First-principles data

Compound  System  Theory  Remark  Binding energy (positive if bound) relative to interstitial H 7.0 Å into the Ge (Fermi level at the VBM of Ge) [eV]  Binding energy (positive if bound) relative to interstitial H 7.0 Å into the Ge (Fermi level at mid-gap of Ge) [eV]  Binding energy (positive if bound) relative to interstitial H 7.0 Å into the Ge (Fermi level at the CBM of Ge) [eV]
a Ge dangling bond (backed by two Ge and one O) with added H near the interface of SiO2 on Ge(001)  0.6 Å into the Ge from interface 1  DFT-r2SCAN  one site in one model; a lower structure may be missing; not checked against measurements  1.99  1.99  1.84